First-principles data

Compound & Space group & Method & Bulk modulus B$_{0}$ [GPa] & experiment \\
\hline
Sc$_{5}$SbTe$_{4}$ & I4/m, #87 & r2SCAN+rVV10 & 70 & - \\
InN (indium(III) nitride) & - & r2SCAN & 140 & bulk modulus = 144 GPa (wurtzite, X-ray diffraction) \\
KBa2Bi2O7 & I4mm & r2SCAN+rVV10 & 100 & - \\
La$_{2}$Al$_{17}$ & R$\bar{3}$m, #166 & r2SCAN & 81 & - \\
Y$_{6}$In$_{3}$O$_{2}$ & I4/mmm, #139 & r2SCAN & 70 & - \\
Pr$_{2}$NiMnO$_{6}$ double perovskite & - & r2SCAN+U & 171 & - \\
ScTi$_{2}$Co$_{3}$ & P4/mmm, #123 & r2SCAN+rVV10 & 145 & - \\
Li$_{8}$Pb$_{3}$ & R$\bar{3}$m, #166 & r2SCAN+rVV10 & 28 & - \\